Calculated properties

- 4H-SiC (space group P63mc), W on Si's site, 4H polytype, charge -1, spin 3/2, on the hexagonal site of Si, about C3v symmetry, nucleus: C with 4 Si at 1.88 to 1.91 Å, 4.74 Å from the atom with the most spin, mean of 3 alike: HSE06 ¹³C Fermi contact term a 11.5 MHz, ¹³C anisotropic hyperfine parameter b (A∥ = a + 2b) 0.58 MHz, atomic spin population (Voronoi partitioning) 0.021 electrons, s-projected spin magnetization within the atom's PAW sphere 0.005 electrons, PAW-sphere p spin population of the atom 0.008 electrons